PBEsol + Landauer transport predicts that the bcc Mo(110)/F/bcc Mo(110) junction with 3.6 F atoms per nm² (written bottom/top, parallel close-packed rows) (remark: the same calculation in r2SCAN missed its lab check on sharp joins of pure metals; an idealized interface) has an areal resistance of 0.370 fΩ m², a mean electron reflectivity of 30.7 % and an area-normalized Landauer conductance of 0.8277 ×10¹⁵ S/m².
detailed balance with unit sticking on rev-vdW-DF2 predicts that Al/Sc-terminated Al3Sc(111) with adsorbed Al(CH3)ClI (remark: this method missed its lab check on binding energies; some starts fell apart, so it may be short-lived) has a log₁₀ of the desorption rate coefficient in s⁻¹ at 200 °C of -4.0, a log₁₀ of the desorption rate coefficient in s⁻¹ at 300 °C of -0.4 and a log₁₀ of the desorption rate coefficient in s⁻¹ at 400 °C of 2.2.
LAK on r2SCAN geometries gives a Ga atom (with a share of the trapped electrons; neighbours O at 1.90, 1.90 and 1.95 Å; nearest metal In at 2.60 Å; 2.38 Å from the defect) at interstitial H (charge -1; as a hydroxyl; nearest metals Ga at 2.4 Å, In at 2.5 Å, Ga at 2.8 Å, Ga at 2.9 Å and In at 3.0 Å) in a-In–Ga–Zn–O with cation ratio In:Ga:Zn = 1:2:1 (remark: such values missed their lab check; a learned potential made the glass; it may ionize in a larger cell; metals trap two of the electrons, and in HSE06 such forms are almost never as stable as charge +1; includes a lasting rearrangement of the glass) a nuclear quadrupole coupling constant C_Q of ⁷¹Ga of -19.9 MHz and an EFG asymmetry parameter η of 0.68.
optB88-vdW//rev-vdW-DF2 gives AlBr2I(ads) → AlBr2(ads) + I(ads) on Al-terminated γ-TiAl(110) (remark: this method puts whole depositions too far uphill) a surface reaction energy ΔE, each adsorbate in its own cell of -0.02 eV.
r2SCAN-D4/SMD//B3LYP-D4 gives the aqueous cleavage of the Ge-O bond of Ge(OH)2F-OSiH3 (a cluster model of SiGe's oxide) by water (3 further explicit waters, in pure water, associative path) (remark: this method missed its lab check) a Δ‡G at 25 °C (greatest increase from the reactants or any preceding local minimum) of 30.2 kJ/mol and a common logarithm of the transition-state theory (TST) rate per bond per second in pure water at 25 °C of 7.5.
rev-vdW-DF2 gives diffusion of the Si vacancy along the coincidence interface of Si-terminated CoSi2(111) with two sheets of graphene (matched at 3:7 surface cells, rotated by 10.9°, graphene strained by 0.1% and 0.1%) (remark: the same calculation in r2SCAN missed its lab check; an idealized interface) a ΔE_seg (reference: same defect in bulk CoSi2, negative = segregation favored) of -0.72 eV.
B2GP-PLYP-D3(BJ)//ωB97X-D3(BJ) predicts that the gas-phase dissociative ionization e⁻ + Bi(OMe)3 → Bi(OMe)2⁺ + OCH3 + 2 e⁻ (remark: not checked against measurements) has a thermodynamic threshold (T = 0 K) of 9.83 eV.
PBEsol gives interstitial F in a TiN(001)/m-HfO2(010)/TiN(001) stack with an excess of 3.7 O per nm² (at interface 1, 2.6 Å away from the last atomic plane of the electrode, 9.4×10¹³ cm⁻²) (remark: one site in one model) an electron transfer to the electrode from the defect (QTAIM/Bader), number of electrons of -0.36 and a net atomic charge of F from Bader analysis of -0.74 e.
transition-state theory on HSE06-D3(BJ)//r2SCAN+rVV10 gives the etch step (*O)2SiF2 + H2(g) → (*O)SiHF2 + *OH (H2 breaking the Si-O back bond; once the site has reacted with 1 HF) on OH-terminated amorphous SiO2 (4.1 OH nm⁻²) (at the Si atom initially bonded to two F (1.57, 1.58 Å) and two O (1.60, 1.61 Å), 1.61 Å bond cleaved, 1.45 nm² surface cell) (remark: r2SCAN+rVV10 missed its lab check on barriers; one patch of a glass that a learned potential made; one site of one small amorphous model; the surface is metastable, as it has a lower form) a log10 of the forward rate per vacant site (s⁻¹) from the gas at a reactant partial pressure of 1 Torr and 25 °C of -35.7, a log10 of the forward rate per vacant site (s⁻¹) from the gas at a reactant partial pressure of 1 Torr and 250 °C of -18.7 and a log10 of the forward rate per vacant site (s⁻¹) from the gas at a reactant partial pressure of 1 Torr and 600 °C of -9.6.
PBEsol gives diffusion of interstitial chromium in ordered Hf0.5Zr0.5O2 (space group Pc, #7) (an ordered alloy, path: the lowest for long-range travel along one line, charge +3) (remark: not checked against measurements) an Em of 3.06 eV.
rev-vdW-DF2 on r2SCAN+rVV10 geometries gives a single Fe adatom on freestanding graphene with a four-atom hole (one C and its three neighbours) passivated by one H per rim atom (6 rim atoms) (remark: not checked against measurements) an energy barrier for passing through the monolayer from the landing site of 0.75 eV.
r2SCAN with a full core hole gives an O atom (neighbours Zn at 1.96 Å (which has 4 O), Zn at 2.09 Å (5 O), In at 2.16 Å (6 O), In at 2.18 Å (6 O)) in amorphous In-Ga-Zn oxide (In:Ga:Zn = 5:1:3) (defect-free, quenched sample 1, 1 eV broadening, energy scale calibrated to ZnO's measured peak) (remark: such values missed their lab check; a learned potential made the glass) an O K-edge absorption onset at a cross section of 0.25 Mb of 531.96 eV, a centre of gravity of the oxygen K-edge X-ray absorption spectrum over 528–548 eV of 538.29 eV, an O K-edge XANES peak energy (peak 1 of 2) of 533.7 eV and a hν at the 2nd of 2 O K-edge absorption maxima of 538.3 eV.
harmonic transition-state theory on rev-vdW-DF2 predicts that the reaction cyclo[C(CHCH3)CHCHCHCH]* → cyclo[C(CHCH3)CCHCHCH]* + H* on Si-terminated NiSi2(111) (remark: this method missed its lab check on barriers) has a log10 of the forward rate coefficient in s⁻¹ at 200 °C of -2.9, a log10 of the forward rate coefficient in s⁻¹ at 300 °C of -0.1, a log10 of the forward rate coefficient in s⁻¹ at 400 °C of 1.9, a lg(k_rev/s⁻¹) at 300 °C, site-normalised, unit coverages of 4.0 and a log10 of the reaction probability per gas-surface collision at 300 °C of -0.4.
RPBE-D3//r2SCAN+rVV10 predicts that the SiI4 adsorption complex on OH-covered amorphous HfO2, with 6.7 OH groups/nm² (coverage 0.84 per nm², reacted: split into SiI3 (on O) and I (on Hf), 1 I-Si bond opened) (remark: not checked against measurements; one small patch, and a learned potential made the glass; other products may be lower) has a reactive chemisorption energy, gas-phase reference (negative = exothermic) of -1.93 eV.
r2SCAN+rVV10 gives a shorted capacitor of wurtzite Al0.67Sc0.33N (0001) between Pt(111) electrodes (8 cation planes thick, ordered alloy with zigzag chains of the rarer cation, at -2% biaxial strain, fcc Pt strained to fit the film, abrupt single-domain model) (remark: not checked against measurements) a polarization along the film normal for the mid-film geometry at zero electric field, with respect to the layered hexagonal structure of 120.9 μC/cm², an electric flux density at the center of the film of 122.1 μC/cm², an out-of-plane strain at the film center relative to bulk with the same in-plane lattice parameters of 0.1 % and a mean out-of-plane polar cation–anion off-centring in the bulk material of 0.57 Å.
RPBE//rev-vdW-DF2 gives H transfer to the surface, AlH2(N(CH3)2)* → AlH(N(CH3)2)* + H*, on W(110) an activation energy from the adsorbed reactant of 0.05 eV and a transition-state energy referenced to the vapor-phase reactant of -2.21 eV.
PW6B95-D3(BJ)//ωB97X-D3(BJ) gives the reactant complex of the gas-phase ligand exchange Al(CH3)2Cl + SiH2Cl2 → AlH(CH3)Cl + SiHCl2CH3 (singlet) (remark: not checked against measurements) an enthalpy relative to the separated reactants at 298 K of -33.8 kJ/mol.
ωB97M-V//ωB97X-D3(BJ) gives the gas-phase dissociative ionization e⁻ + MoCl2(NMe2) → MoCl2⁺ + NMe2 + 2 e⁻ (remark: not checked against measurements) a thermodynamic threshold (T = 0 K) of 12.01 eV.
r2SCAN on HSE06 geometries predicts that B on C's site next to F on C's site in 4H-SiC (space group P63mc) (4H polytype, charge +1, spin 1/2, on the quasi-cubic site of C and the quasi-cubic site of C, about C1 symmetry, nucleus: C with 4 Si at 1.84 to 1.89 Å, 1.84 Å from the atom with the most spin) (remark: this charge is never the stable one) has a net spin within the atom's Voronoi cell of 0.032 electrons.
r2SCAN gives a titanium-for-hafnium substitution adjacent to hydrogen at an interstitial site in zircon-type hafnium silicate (charge +1, C1 symmetry, atom: the defect's H, with 1 O as neighbours) a d(H···O) to the closest acceptor that O–H points towards of 2.02 Å, a D···A distance (O–H···O, nearest acceptor faced by the bond) of 2.96 Å and an O-H···O angle to the nearest acceptor that the O-H bond points toward of 159 deg.
transition-state theory with Eckart tunneling on ωB97M-V//ωB97X-D3(BJ) gives the gas-phase ligand exchange Ru(CH3)Cp(CO)2 + AlH3 → RuHCp(CO)2 + AlH2(CH3) (remark: not checked against measurements) a log₁₀ of the second-order rate constant (cm³ molecule⁻¹ s⁻¹) in the infinite-pressure limit at 100 °C of -25.3, a log₁₀ of the second-order rate constant (cm³ molecule⁻¹ s⁻¹) in the infinite-pressure limit at 200 °C of -22.8, a log₁₀ of the second-order rate constant (cm³ molecule⁻¹ s⁻¹) in the infinite-pressure limit at 300 °C of -21.2 and a log₁₀ of the second-order rate constant (cm³ molecule⁻¹ s⁻¹) in the infinite-pressure limit at 400 °C of -20.0.
HISS gives carbon at an interstitial site in zinc blende Si0.5Ge0.5 (space group F-43m, #216) (ordered alloy, total magnetic moment 1 μB for q = +1 and 0 μB for q = 0) (remark: such barriers missed their lab check, and real ones can be far lower) a classical electron capture barrier at charge +1 from the configuration coordinate diagram of 0.97 eV, a Marcus barrier for electron capture in charge state +1 of 1.04 eV, a classical thermal barrier for hole capture from the 1D configuration-coordinate model, starting charge state 0 of 0.23 eV and a Marcus barrier for valence-band hole capture by the 0 charge state of 0.17 eV.
r2SCAN-D4/SMD//B3LYP-D4 with 12 explicit outer waters predicts that the aqueous equilibrium [Ge(C4H4O6)(OH)3(H2O)]⁻ ⇌ [Ge(C4H3O6)(OH)3]²⁻ + H2O + H⁺ (ligand, in any protonation state: L-tartrate) (remark: the same calculation in ωB97M-V/SMD missed its lab check; the method's mean absolute error on like measurements is 2.6 log units) has a pKa (25 °C) of 6.1.
a mean-field microkinetic model on optB88-vdW//rev-vdW-DF2 (worse than guessing on published processes) predicts that thermal ALD of CoAl on Al/Co-terminated CoAl(110) from Co(EtCp)2, then AlH(CH3)2 (doses: 10 Pa for 2 s then 100 Pa for 10 s, with 5 s purges) (remark: this model missed its lab check; the model has no sink for the precursor's carbon, so any that stays limits growth; no growth of CoAl, with solid C favoured; that may be false, as this functional puts deposition too far uphill) has a net areal density of Al atoms added per cycle at 100 °C of 0.00 atoms/nm², a net areal density of Co atoms added per cycle at 100 °C of 0.00 atoms/nm², a net areal density of Al atoms added per cycle at 400 °C of 0.00 atoms/nm² and a net areal density of Co atoms added per cycle at 400 °C of 0.00 atoms/nm².